First-principles data

| formula | space group | system | method | remark | result | experimental value |
|---|---|---|---|---|---|---|
| (001)-oriented Zr₆NO₂ surface | Pnnm, no. 58 | film 14.6 angstroms in thickness | vdW-DF2 | - | near-Fermi-level density of states (DOS, window half-width ≈ 0.2 eV) 0.672 states/eV per atom | - |
| RhGaSe₃ | - | Zn-for-Ga substitution (Zn_Ga) in a sheet, 1/4 substitution | GGA-PBEsol | - | ΔE_sub 0.76 eV | - |
| (100)-oriented KMnCl₃ surface | P4/mbm, no. 127 | film 6.9 angstroms in thickness | BEEF-vdW | not the ground state; doubtful: it includes the strain energy of another functional's geometry | surface energy σ 0.18 J/m^2 | - |
| PdCuZn₂ | P4/mmm, no. 123 | neutral Cu-on-Zn antisite (Cu_Zn), 32-atom host supercell, chemical potentials taken from the elemental phases | r²SCAN+rVV10 | - | formation enthalpy 0.32 eV | - |
| (110)-oriented Y₃CoTe surface | P2₁/m, no. 11 | film 10.4 angstroms in thickness | HSE | doubtful: it includes the strain energy of another functional's geometry | surface energy σ 1.10 J/m^2 | - |
| Co₂AlSi₂ | P3̄m1, no. 164 | Zr-for-Al substitution (Zr_Al), 1/9 substitution | r²SCAN+rVV10 | - | ΔE_sub 1.06 eV | - |
| (110)-oriented ScPtGaAl surface | Cmc2₁, no. 36 | film 11.5 angstroms in thickness | GGA-PBEsol | - | work function 3.45 eV | - |
| Cs₂Ti₂Te₃Se | P1, no. 1 | - | HSE | - | mass density 4.080 g cm⁻³; average nearest-neighbor distance ⟨dNN⟩ 2.903 Å; a 6.338 Å; b lattice parameter 8.008 Å; c lattice constant 8.042 Å; mean interatomic distance between tellurium and its 2 nearest neighbouring atoms 2.669 Å | - |
| Li₃N | P6/mmm, no. 191 | O-for-N substitution (O_N), 1/8 substitution | WC | doubtful: the moment doesn't fit the electron count, so bands are partly filled on this k-mesh | calculated maximum gap around the Fermi energy 0.610 eV; calculated energy gap between occupied and unoccupied states 0.000 eV | undoped Li3N (P6/mmm): band gap 2.2 eV (300 K) |
| Y₂Co₂Ga | C2/c, no. 15 | - | r²SCAN | - | E_f -0.33 eV atom⁻¹ | - |
| (110)-oriented In₂GeS surface | I4̄2d, no. 122 | film 4.2 angstroms in thickness | HSE | - | IP 5.31 eV | - |
| (010)-oriented PuNiC₂ surface | Amm2, no. 38 | film 6.8 angstroms in thickness | rVV10 | - | net magnetic moment μ 1.39 μB/atom | - |
| YAgS₂ | - | (001)-oriented slab, thickness ≈ 12 Å, indices referred to the ordered cell | GGA-PBEsol | - | IP 5.48 eV | - |
| (101)-oriented Fe₃Co₂ surface | P4/mmm, no. 123 | film 11.0 angstroms in thickness | GGA-PBEsol | - | net magnetic moment μ 2.32 μB/atom | - |
| TaWS₃Se | Cm, no. 8 | atomically thin sheet, layer number N = 1 | rVV10 | doubtful | work function 5.91 eV | - |
| NbRu3Si2 | P4/mmm | Ta substituting for Nb, 1 in 4 | HSE | - | near-Fermi-level density of states (DOS, window half-width ≈ 0.4 eV) 0.381 states/eV per atom | - |